Calculated properties

## monoclinic HfO2, defect pair of a Si dopant on a Hf site and an O interstitial, charge +1, spin 1/2, about C1 symmetry, nucleus: O with 3 Hf at 2.04 to 2.10 Å, 2.51 Å from the atom with the most spin
r²SCAN on HSE06 geometries results
remark: in a test radical the isotropic part was over 25% off the all-electron value
¹⁷O Fermi contact term: -4.85 MHz
anisotropic ¹⁷O hyperfine coupling constant b (A∥ = a + 2b): -5.25 MHz

## alpha-quartz SiO2, defect pair of an Al dopant on a Si site and a C dopant on a Si site, charge +1, spin 1, about C1 symmetry, nucleus: O with 1 Si at 1.61 Å and 1 Al at 1.69 Å, 3.37 Å from the atom with the most spin
DD-PBE0 on HSE06 geometries results
¹⁷O Fermi contact term: -6.31 MHz
anisotropic ¹⁷O hyperfine coupling constant b (A∥ = a + 2b): -3.76 MHz
¹⁷O C_Q: -4.05 MHz
atomic spin population (Voronoi partitioning): 0.044 electrons